Formula, System, Theory, Remark, Alloy formation energy referenced to the corresponding HfZrSnSe₆ and HfZrSnS₆ sheets [meV atom⁻¹]
HfZrSnSe2S4, sheet, r2SCAN, doubtful: it includes the strain energy of another functional's geometry, -0.361